When randomly placed Si atoms on Pd sites in PdSi [Pnma] (6.2 per 100 lattice sites, or 12% of the Pd sites) is calculated with PBEsol (remark: a cell changed shape, which a film might not allow), the electronic density of states at the Fermi energy, N(E_F) is 0.33 states/(eV atom).
When SiH* on Cu(111) (supercell area of 0.9 nm²) is calculated with optB88-vdW//rev-vdW-DF2, the E_f per adsorbate at 1.1 nm⁻² (average, referenced to SiH4(g) and H2(g)) is 0.03 eV, the E_f per adsorbate at 4.4 nm⁻² (average, referenced to SiH4(g) and H2(g)) is -0.37 eV, the E_f per adsorbate at 6.7 nm⁻² (average, referenced to SiH4(g) and H2(g)) is -0.39 eV, the E_f per adsorbate at 8.9 nm⁻² (average, referenced to SiH4(g) and H2(g)) is -0.33 eV, the E_f per adsorbate at 11.1 nm⁻² (average, referenced to SiH4(g) and H2(g)) is -0.25 eV and the E_f per adsorbate at 13.3 nm⁻² (average, referenced to SiH4(g) and H2(g)) is -0.08 eV.
We ran PBEsol ΔSCF on r²SCAN+rVV10 geometries on a surface Ru atom (bonded to H and 9 Ru, and to C of the adsorbate; 0.1 Å above the adsorbate-free surface's top heavy atom; one of 2 alike) beside reacted SiH3(NEt2) (split into C4H10NSi (on Ru) and 3 × H (on Ru)) on bare Ru(0001) surface (coverage = 0.99/nm2) (remark: its lab check passed, but had no case like this; other products may be lower) and found that its Ru 3d5/2 BE (vs. E_F, one-point calibration to experiment) is 279.82 eV and its Ru 3d5/2 core-level shift with respect to the substrate line is -0.17 eV.
When a Li–C defect pair (Li(Ga)–C(O)) in monoclinic Ga2O3 (most stable geometry for each charge state) is calculated with r2SCAN (remark: not checked against measurements), the Ω_rel for q = +2 with E_F at the valence-band maximum is 9.2 Å3, the relaxation volume for q = +2, E_F at the CBM is 23.6 Å3, the strain derivative of the defect formation energy, dE_f/dε, for biaxial tension in the (001) plane, q = +2, E_F at the VBM is -26 meV/% and the first derivative of the defect formation energy with respect to tensile strain, [100] uniaxial stress, q = +2, Fermi level pinned at the top of the valence band is 61 meV/%.
When an O atom (bonded to 3 In and 1 Ga at 1.88 to 2.44 Å) in amorphous InGaZnO4 of low density (5.53 g/cm³) (defect-free, quenched sample 1) is calculated with LAK on r²SCAN geometries (remark: such values missed their lab check; a learned potential made the glass), the ¹⁷O C_Q is 2.99 MHz.
When P42/nmc tetragonal Hf0.5Zr0.5O2, Y on 6.25% of cation sites, compensating O vacancies on 1.56% of O sites (in-plane lattice fixed to the polar phase's (001) plane at 0% biaxial strain, most stable orientation of this phase, one Hf15Zr15Y2O63 special quasirandom structure) is calculated with PBEsol (remark: not checked against measurements; the tetragonal cell is distorted, and is tetragonal only on average), the one third of the trace of the optical dielectric tensor is 5.25.
When one Sn atom on a free-standing 1H-MoTe2 sheet with an O impurity on one Te site of the upper surface (landing site when arriving from above) is calculated with r²SCAN+rVV10 (remark: this method missed its lab check), the height relative to the layer mid-plane (negative below) is 3.01 Å.
We ran HSE06 on r²SCAN geometries on an H atom (neighbours Zn at 1.72 Å (which has 4 O), In at 1.85 Å (4 O); nearest O at 2.42 and 2.56 Å) at interstitial H (charge 0; as H on metal; nearest metals Zn at 1.7 Å, In at 1.8 Å, Zn at 2.7 Å, Ga at 3.3 Å and In at 3.4 Å) in amorphous mixed oxide of indium, gallium and zinc in the atomic proportions 1:1:2 (remark: a learned potential made the glass; the structure isn't a minimum in HSE06; this form is never the stable one in HSE06) and found that its A_iso(¹H) is 341 MHz, its smallest-magnitude principal value of the ¹H hyperfine tensor is 338 MHz, its ¹H hyperfine interaction along the principal axis of second-strongest coupling is 341 MHz and its principal ¹H hyperfine coupling constant of greatest magnitude is 343 MHz.
When the reaction O-H* + MoO2Br2 → O-MoO2Br* + HBr at a full inhibitor layer of acetylacetone (enol) (bound by Hacac + OH* → C5H7O2* + H2O; 3.6 per nm²), less one molecule per cell, on amorphous Al2O3 with 7.2 OH per 100 Å² of surface (cell footprint 1.11 nm², gas pressure set to 10 Pa) is calculated with transition-state theory on ωB97M-V//r²SCAN+rVV10 (remark: not checked against measurements; an unconfirmed saddle; one patch of a glass that a learned potential made; the slab has a lower form; with estimated vibrations), the Arrhenius activation energy of the surface reaction starting from the adsorbed state at 400 °C is 0.53 eV, the log10 k_fwd (k_fwd in s⁻¹, adsorbed reactant) at 400 °C is 9.3, the log k_b (base 10, backward reaction, s⁻¹) at 400 °C is 11.9 and the log10 γ (γ = reaction probability per collision) at 400 °C is -0.1.
When a C atom (in C14H17Ru; bonded to H, 2 C and Ru; one of 8 alike) of the adsorbed product of the step Ru(EtCp)2 → C14H17Ru* + H* (Ru(EtCp)2 dissociates at a C-H bond of an ethyl's CH3) on (2×2) phase of fcc-site O on Ir(111) at 1/4 ML coverage (coverage = 0.98/nm2) is calculated with r²SCAN ΔSCF on r²SCAN+rVV10 geometries (remark: not checked against measurements; the product may have lower forms), the initial-state part of the C 1s shift (relative to C bonded to H, 2 C and Ru in gaseous Ru(EtCp)2, 1.43, 1.43 and 2.18 Å from its heavy neighbours, after adding the adsorbate-free surface's work function) is 1.29 eV.
We ran r²SCAN+rVV10 on rev-vdW-DF2 geometries on an ordered monolayer of the carboxylic acid C11H5F17O2 (R-COOH → RCOO* + ½ H2, R = 1H,1H,2H,2H-perfluorodecyl) on pristine TiN(100) (coverage 3.2 molecules nm⁻², 2 per surface cell) (remark: this kind of calculation missed its lab check; such changes were mostly too negative) and found that its WF shift vs. uncoated substrate is 2.15 eV.
We ran r2SCAN on In,Ta co-doped antipolar orthorhombic Pbca ZrO2 with 3.12% In and 3.12% Ta on the cation sites (zero external stress, random alloy modelled by one Zr30InTaO64 SQS) (remark: not checked against measurements) and found that its E − E_Pca2_1 is -10.2 meV per formula unit.
We ran HSE06-D3(BJ)//r²SCAN+rVV10 on the reaction Hf-O-H* + SiCl4 → Hf-O-SiCl3* + HCl (next cycle's ligand exchange; following O-H* + HfCl4 → O-HfCl3* + HCl and then O-HfCl3* + H2O → O-HfCl2(OH)* + HCl and then O-HfCl2(OH)* + H2O → O-HfCl(OH)2* + HCl and then O-HfCl(OH)2* + H2O → O-Hf(OH)3* + HCl; the grafted Hf is bonded to one O and one OH of the surface) on hydroxylated α-cristobalite SiO2(101) with 4.9 single silanols per nm² (1.63 nm² supercell) (remark: not checked against measurements) and found that its adsorption energy before reaction (negative if bound) is -0.71 eV, its ΔE_rxn from the separated reactants to the separated products is -0.53 eV, its reaction energy ΔE, separated reactants → separated products, at the most favorable site found is -0.76 eV, its energy change from separated reactants to products still adsorbed on the surface is -1.09 eV and its E_des of the gaseous product is 0.57 eV.
We ran r²SCAN+rVV10 on one In atom on free-standing monolayer 1T-HfSe2 with one Se vacancy in the upper face (remark: this method missed its lab check) and found that its E_bind at the most favourable binding site, free-atom reference, positive when bound is 2.29 eV, its ΔE_TS for atom permeation, referenced to the gas-phase atom is 0.72 eV, its formation energy at the most stable site, referenced to bulk In is 0.36 eV, its E_f of the penetration transition state (μ_In = bulk In) is 3.36 eV, its energy change from an adatom on the pristine sheet to the most stable site is -0.12 eV and its energy at the through-sheet saddle point with respect to an adatom on the defect-free sheet is 2.89 eV.
When dissociative electron attachment to gas-phase ReO3F yielding F⁻ and ReO3 is calculated with PBE0-D3(BJ)//ωB97X-D3(BJ) (remark: not checked against measurements), the minimum energy thermochemically required for the reaction at 0 K is 2.16 eV.
We ran ωB97X-D3(BJ) on gaseous Rh(CH3N(CH3)NH)(CO)2 and found that its permanent dipole moment is 4.30 D.